First-principles data

When Pt₅Zn (space group P4/mmm, No. 123) is calculated with DFT-LDA (remark: doubtful: it includes the strain energy of another functional's geometry), the heat of formation is -0.17 eV atom⁻¹.

We ran DFT (PBEsol) on ErVO₄ (space group I4₁/a, No. 88) and found that its heat of formation is -2.95 eV atom⁻¹.

We ran OFR2 on Mo₂Ru₃Ni (space group P3m1, No. 156) (remark: doubtful: it includes the strain energy of another functional's geometry) and found that its heat of formation is 0.11 eV atom⁻¹.

We ran DFT-LDA on MgHgSe2 (space group C2/m) (remark: doubtful: it includes the strain energy of another functional's geometry) and found that its heat of formation is -0.65 eV atom⁻¹.